Calculated properties

| compound | space group | theory | remark | net magnetization [μB per atom] |
|---|---|---|---|---|
| B2 RuAl | Pm-3m | PBEsol | - | 0.00 |
| Li2Sn2O5 | C2/m | r²SCAN | - | 0.00 |
| K2GeTe3 | #2 | r2SCAN+rVV10 | - | 0.00 |
| LaLuAl2O6 | #26 | r²SCAN | - | 0.00 |
| HfAu4 | #87 | r²SCAN | - | 0.00 |
| copper(I) tetrabromoaluminate | #112 | HSE06+D3 | - | 0.00 |
| KHClF | #46 | r²SCAN | - | 0.00 |
| BiInS3 | #160 | optB86b-vdW | - | 0.00 |
| K2NaCu3As2 | R-3m | r²SCAN | - | 0.00 |
| Al2SeS2 | #9 | r2SCAN+rVV10 | - | 0.00 |
| NaLi(N3)2 | #156 | r²SCAN | - | 0.00 |
| TlNdSe2 | #166 | r2SCAN+rVV10 | 4f moments left out | 0.00 |
| MgTi4C2S | R-3m | r²SCAN | - | 0.00 |
| B3 silver(I) bromide | - | r²SCAN | - | 0.00 |
| Ho3BiO3 | #12 | r²SCAN | 4f moments left out | 0.00 |
| Tl2SnAs2Se6 | #147 | rev-vdW-DF2 | - | 0.00 |